Calculated properties

According to HSE, Mg2Ni3Si Laves phase (remark: not checked against measurements; this method has a lower state, which isn't used) has a ρλ along the a axis at constant λ of 29.0 ×10⁻¹⁶ Ω m², a ρ₀λ product along c (constant mean free path approximation) of 8.80 ×10⁻¹⁶ Ω m² and a direction-averaged ρ₀λ product (constant mean free path approximation) of 16.4 ×10⁻¹⁶ Ω m².
According to LAK, L12 NbRu3 (remark: not checked against measurements) has a ρλ at constant λ of 4.92 ×10⁻¹⁶ Ω m².
At the GGA-PBEsol level, fluorite-type Al2Pt (Fm-3m) (remark: not checked against measurements) shows a ρλ at constant λ of 8.15 ×10⁻¹⁶ Ω m².
According to r2SCAN with spin–orbit coupling, HfGe2 (Cmcm) (r2SCAN structure, axes c < a < b) has a ρλ along the a axis at constant λ of 20.0 ×10⁻¹⁶ Ω m², a resistivity–mean free path product for transport along b, constant-λ approximation of 48.8 ×10⁻¹⁶ Ω m², a ρ₀λ product along c (constant mean free path approximation) of 17.5 ×10⁻¹⁶ Ω m² and a ρ0λ from the directionally averaged conductivity in the constant-mean-free-path approximation of 23.5 ×10⁻¹⁶ Ω m².
At the GGA-PBEsol level, rock-salt NTi (Fm-3m) (remark: not checked against measurements) shows a ρλ at constant λ of 5.95 ×10⁻¹⁶ Ω m².
According to LAK, CoGa3 (P42/mnm) (r2SCAN structure) has a ρλ along the a axis at constant λ of 35.8 ×10⁻¹⁶ Ω m², a ρ₀λ product along c (constant mean free path approximation) of 31.8 ×10⁻¹⁶ Ω m² and a ρ0λ from the directionally averaged conductivity in the constant-mean-free-path approximation of 34.4 ×10⁻¹⁶ Ω m².
At the HSE level, L12 Ni3Sn (Pm-3m) (r²SCAN geometry) shows a ρλ at constant λ of 28.4 ×10⁻¹⁶ Ω m².
According to LAK, CoPW (Pnma) (relaxed using the r2SCAN functional, b the shortest axis and c the longest) has a ρλ along the a axis at constant λ of 46.1 ×10⁻¹⁶ Ω m², a resistivity–mean free path product for transport along b, constant-λ approximation of 14.8 ×10⁻¹⁶ Ω m², a ρ₀λ product along c (constant mean free path approximation) of 22.9 ×10⁻¹⁶ Ω m² and a ρ0λ from the directionally averaged conductivity in the constant-mean-free-path approximation of 22.6 ×10⁻¹⁶ Ω m².
According to r2SCAN with spin–orbit coupling, Hg (P6/mmm) (r²SCAN geometry) (remark: the lattice has imaginary phonons at 295 K in one or more functionals) has a ρλ along the a axis at constant λ of 26.5 ×10⁻¹⁶ Ω m², a ρ₀λ product along c (constant mean free path approximation) of 37.6 ×10⁻¹⁶ Ω m² and a ρ0λ from the directionally averaged conductivity in the constant-mean-free-path approximation of 29.4 ×10⁻¹⁶ Ω m².
At the HSE level, D022 Ni3V (I4/mmm) (r²SCAN geometry) shows a ρλ along the a axis at constant λ of 11.9 ×10⁻¹⁶ Ω m², a ρ₀λ product along c (constant mean free path approximation) of 13.6 ×10⁻¹⁶ Ω m² and a ρ0λ from the directionally averaged conductivity in the constant-mean-free-path approximation of 12.5 ×10⁻¹⁶ Ω m².
According to GGA-PBEsol, YRhSn (P-62m) (r2SCAN structure) has a ρλ along the a axis at constant λ of 27.5 ×10⁻¹⁶ Ω m², a ρ₀λ product along c (constant mean free path approximation) of 12.2 ×10⁻¹⁶ Ω m² and a ρ0λ from the directionally averaged conductivity in the constant-mean-free-path approximation of 19.4 ×10⁻¹⁶ Ω m².
At the LAK level, LaPdSb2 (P4/nmm) (r²SCAN geometry) (remark: without dispersion, so weakly bound layers or chains may lie too far apart) shows a ρλ along the a axis at constant λ of 13.7 ×10⁻¹⁶ Ω m², a ρ₀λ product along c (constant mean free path approximation) of 63.4 ×10⁻¹⁶ Ω m² and a ρ0λ from the directionally averaged conductivity in the constant-mean-free-path approximation of 18.6 ×10⁻¹⁶ Ω m².